At the r2SCAN+rVV10 level, NbCuSiSb in Cmcm shows a volume of 17.8 Å3/atom.
At the DFT (r2SCAN) level, the BaMgZnP2 (001) surface in Pnma shows an IP of 3.38 eV.
According to r2SCAN+rVV10, Fe2PdS4 in Cm has a largest atomic magnetic moment of 3.36 Bohr magnetons, a μ_0M of 0.07 T and a magnitude of the spin polarisation of the Fermi-level density of states of 11 %.
According to DFT (r2SCAN), CsAuHg in P2_1/c has a formation energy of -0.29 eV per atom.
At the r2SCAN+rVV10 level, AgGaSn2Bi4 in Cm shows a volume of 30.8 Å3/atom.
At the DFT (r2SCAN) level, L12-ordered Mn3Ir shows a stabilisation energy of non-collinear magnetic order with respect to the lowest-energy collinear order of 66.2 meV per magnetic atom, a noncollinear stabilization energy with the crystal structure held fixed of 67.3 meV per magnetic atom, a noncoplanar energy gain ΔE vs. the lowest collinear or coplanar spin arrangement of 0.0 meV per magnetic atom, a stabilisation energy of the lowest-energy order found (collinear or non-collinear) with respect to the candidate's own magnetic order of 66.2 meV per magnetic atom, an angle between the closest noncollinear magnetic moments of 120 degrees and a net magnetic moment per magnetic atom with unconstrained spin directions of 0.00 Bohr magnetons.
At the DFT (r2SCAN) level, Hf3Mn2GaN in Fd-3m shows a volume of 15.5 Å3/atom.
According to r2SCAN+rVV10, LiGa(CO3)2·10H2O in P-1 has a bulk modulus of 30 GPa.